Calculated properties

O on N's site next to Zr on Al's site in wurtzite AlN in P63mc (charge +1, spin 1/2, about Cs symmetry, nucleus: Al with 4 N at 1.87 to 1.90 Å, 3.3 Å from the atom with the most spin) was studied in HSE (remark: the isotropic part lacks core polarization), where its ²⁷Al isotropic hyperfine coupling constant equals 19.3 MHz and its ²⁷Al dipolar hyperfine coupling b (A_∥ = a_iso + 2b) equals 1.49 MHz.
A Ca dopant on an Al site in sapphire (Al₂O₃) (charge +2, spin 3/2, about C3 symmetry, nucleus: Al with 6 O at 1.80 to 2.13 Å, 2.13 Å from the atom with the most spin, mean of 3 alike) was studied in PBEsol on HSE06 geometries (remark: the ground state is unsure; the isotropic part lacks core polarization), where its ²⁷Al isotropic hyperfine coupling constant equals -5.03 MHz and its ²⁷Al dipolar hyperfine coupling b (A_∥ = a_iso + 2b) equals 0.09 MHz.